DFT results

crystal, symmetry, case, functional, result
Sn2Cu3Cs5S8, "P1, triclinic", -, r2SCAN+rVV10, mean atomic volume 30.6 Å^3/atom
Li2Pd2Zn, I4/mmm, -, r2SCAN, shear modulus μ 31 GPa; Young's modulus 76 GPa
HfLaSiB3O10, "Pc, monoclinic", -, HSE06, formation energy -2.97 eV per atom
Li2FeW3O12, P-1, -, r2SCAN+U, ρ 6.96 g/cm³; signed distance to the hull of all other phases (positive above) 70 meV/atom
Ta7MnGd8O32, "C2, monoclinic", -, r2SCAN, compression modulus 159 GPa
TiScAsP, "P4/nmm, tetragonal", -, r2SCAN+rVV10, magnetization M 0.00 Bohr magnetons per atom
Lu2NaCsTe4, "Cmcm, orthorhombic", -, r2SCAN+rVV10, mean atomic volume 34.0 Å^3/atom
Cr2Ge3O12, "C2/c, monoclinic", (100) surface plane, r2SCAN+rVV10, IE (semilocal DFT) 8.33 eV; electron affinity (semilocal DFT) 6.89 eV
SnAl4O8, "P-1, triclinic", -, r2SCAN, mean atomic volume 10.4 Å^3/atom
Rb5AgP2, R-3m, "neutral Ag vacancy, Ag-rich", r2SCAN, formation energy E_f 1.52 eV
HfLu2K2O6, "C2/m, monoclinic", -, r2SCAN, shear modulus μ 47 GPa; Young's modulus 118 GPa
Ti2LiN3, "P-3m1, trigonal", -, r2SCAN, formation energy -1.60 eV per atom
Na2WO4, Cmcm, -, r2SCAN, ⟨γ⟩_Wulff 0.31 J m⁻²; proportion of the equilibrium particle surface occupied by the dominant facet type 33 %; flatness of the minimum-surface-energy crystal shape 1.07; elongation of the Wulff shape 1.21; particle sphericity from the Wulff construction 0.88; ΔEf (5 nm particle) -2.255 eV per atom
OsLa2Se, "R-3m, rhombohedral", -, r2SCAN, compression modulus 77 GPa
VAgF6, "Ia-3, cubic", -, r2SCAN, mean atomic volume 13.0 Å^3/atom
MgSn3O7, P-1, -, "the study of doping limits (r2SCAN, against HSE06's band edges)", p-type dopability limit above the valence band edge 1.73 eV; n-type dopability limit below the conduction-band minimum (CBM) -0.65 eV
Ni3Ge2, "Pmma, orthorhombic", -, PBEsol, formation energy -0.36 eV per atom
Zn2Ag2Sc3, "Immm, orthorhombic", (001) surface plane, r2SCAN, work function Φ 3.29 eV
AgHfSbSe4, P4122, (100) surface, r2SCAN, valence band maximum below the vacuum level 5.22 eV
IrCa9, "P-3m1, trigonal", -, r2SCAN, mean atomic volume 40.2 Å^3/atom
Al4Pd2Hf3Sc3, "F-43m, cubic", -, r2SCAN, ρ 7.31 g/cm³; signed distance to the hull of all other phases (positive above) 75 meV/atom; cohesive energy Ec 5.05 eV per atom; Fermi-level density of states 0.67 per eV per atom
MgSrSi, "P4/nmm, tetragonal", (001) surface plane, r2SCAN, surface energy 0.45 J m⁻²
GeSi3HBr, P21/m, -, HSE06, calculated band gap 1.86 eV
Sn8NiCa4P8, "R-3m, rhombohedral", -, r2SCAN, mean atomic volume 23.6 Å^3/atom